La13Zn2 in P-1
functional: r²SCAN+D4
near-Fermi-level density of states (DOS, window half-width ≈ 0.4 eV): 1.313 states/eV per atom

V2W3CN4 in P3m1, neutral C vacancy defect (Va_C), 40-atom host supercell, chemical potentials taken from the elemental phases
functional: BEEF-vdW
remark: doubtful: it includes the strain energy of another functional's geometry
ΔE_f: 2.24 eV

Nb14WPt in Cmmm, neutral Nb vacancy (site 3 of 6), 32-atom cell, from the pure elements
functional: HSE06 hybrid DFT
remark: doubtful: it includes the strain energy of another functional's geometry
ΔE_f: 3.60 eV

FeRhNi2 in I4/mmm
functional: PET-OMat-S (machine-learned potential)
elastic constant C44: 118.4 GPa
Poisson's ratio ν_H in the Hill approximation: 0.283
v_L (polycrystal): 5.332 km/s
v_t (polycrystal): 2.931 km/s
θ_D from the mean sound velocity: 423.9 K

SrPtPdO6 in P312, (11-20) slab, 10.4 Å thick film
functional: GGA-PBEsol
E_vac − E_F: 6.31 eV

Ti2Ta2NbRu5 in P4/mmm
functional: MACE-MPA-0 (machine-learned potential)
G_VRH: 64.63 GPa
Young's modulus (Voigt–Reuss–Hill average): 176.1 GPa
elastic constant C11: 331.8 GPa
elastic constant C12: 128.7 GPa
elastic constant C13: 163.9 GPa
elastic constant C33: 342.7 GPa

SrCaNI in P-6m2, S-on-I substitution (S_I) (next to 6 Ca), sublattice concentration 1/8
functional: r2SCAN meta-GGA
a-axis lattice constant: 3.910 Å
c-axis lattice parameter: 14.70 Å
average distance from the dopant site to its 6 nearest neighbors: 2.994 Å
per-atom volume change ΔV/V_0: -2.054 %

Yb2NbAsO8 in I-4m2
functional: MGGAC
electron effective mass: 0.72 m_e